amorphous phase of In-Ga-Zn-O with 2:1:3 cation stoichiometry, O atom (neighbours Zn at 1.92 Å (which has 4 O), Zn at 2.02 Å (4 O), In at 2.16 Å (5 O), Zn at 2.16 Å (4 O); 2.25 Å from the defect) at an O vacancy (charge 0; the missing O was bonded to 3 In and 1 Zn; nearest metals In at 1.9 Å, Zn at 2.3 Å, In at 2.4 Å, In at 2.5 Å and Zn at 2.8 Å), broadening of 1 eV, energy axis shifted so the ZnO peak matches experiment by r2SCAN with a full core hole (remark: not checked against measurements; a learned potential made the glass; it may ionize in a larger cell) → cross section at the 1st of 3 maxima in the O K-edge NEXAFS spectrum 0.85 Mb, O K-edge XAS peak cross-section (peak 2 of 3) 0.77 Mb, oxygen K-edge X-ray absorption cross section at peak 3 of 3 0.99 Mb
clean (001)-oriented monoclinic HfO₂ surface, surface O atom (bonded to 2 Hf, and to Mo of the adsorbate; 0.3 Å below the adsorbate-free surface's top heavy atom) beside intact adsorbed MoF6, adsorbed at a surface density of 0.95 × 10¹⁴ per cm² by r2SCAN+rVV10 (remark: the surface is metastable, as it has a lower form; partly dissociated, with a bond stretched by over 18%; at best metastable, as a reacted form is lower; a bond of the surface opens) → shortest O–Hf bond length 2.29 Å, largest bonded O–Hf distance 2.39 Å, interatomic distance of the O-Mo bond (substrate to adsorbate) 1.79 Å
first intermediate in the aqueous cleavage of the Sc-O bond of Sc(OH)2(H2O)-OSi(OH)3 (a cluster model of a silicate of Sc) by HF with H3O⁺, 3 further explicit waters, etchant at 1 mol/L, its parts already together, a path on which the metal first binds the new group; at this point: with the bond whole and a new group other than water on the metal by ωB97M-V/SMD//B3LYP-D4 → Wiberg bond order (WBO) of the scandium–oxygen bond to the leaving group 0.69, IAO charge on the central Sc atom 1.42 e, partial charge on the leaving oxygen from intrinsic atomic orbital analysis -0.98 e, Wiberg bond index of the newly formed Sc–F bond 0.67
clean (110) facet of RuO₂, ordered monolayer of the thiol C18H38S (R-SH → RS* + H*, R = octadecyl, H* on a surface anion), molecular coverage 2.55 nm⁻², 1 per periodic cell by BEEF-vdW on rev-vdW-DF2 geometries (remark: not checked against measurements; r2SCAN+rVV10's magnetism here may be an artefact) → substrate workfunction (WF) before SAM deposition 5.78 eV